Formula, Space group, System, Theory, Remark, Result
Rh, -, "(0001) surface slab, about 13 Å thick", DFT (r2SCAN), -, calculated bandgap 0.0 eV
GeSbTe₃, "R3m, rhombohedral", -, r2SCAN+rVV10, -, unit-cell parameter a 4.097 Å; c-axis lattice parameter 31.08 Å; calculated density 6.365 g/cm^3; nearest-neighbor distance averaged over all atoms 2.925 Å; average layer-to-layer distance 10.36 Å
ordered Ta₀.₁₂₅Nb₀.₈₇₅N, "P6̄m2, hexagonal", -, hybrid DFT (HSE06), -, calculated bandgap 0.0 eV
ordered AgSn₀.₅Ge₀.₅Br₃, "R3, rhombohedral", "neutral interstitial hydrogen atom, 40-atom cell, from the pure elements", optB88-vdW, doubtful: it includes the strain energy of another functional's geometry, formation energy 1.3 eV
Ag₃CuIn₃, "P6₃/mmc, hexagonal", "(101̄1) slab, 7.6 Å film", HSEsol, -, work function Φ 4.1 eV
Cs2MoO2S2, C2/c, "(001) surface, 8.7 Å film", SG4, doubtful: it includes the strain energy of another functional's geometry, surface energy 0.1 J/m2
In₆AlP₃As₄, "Cm, monoclinic", "neutral phosphorus vacancy (site 2 of 3), 42-atom cell", DFT (r2SCAN), -, "near-Fermi-level density of states (DOS, window half-width ≈ 0.4 eV) 0.356 states/eV per atom"
KAsF₆, "C2/m, monoclinic", "(010) slab, 11.5 Å film", DFT-PBEsol, -, surface energy 0.1 J/m2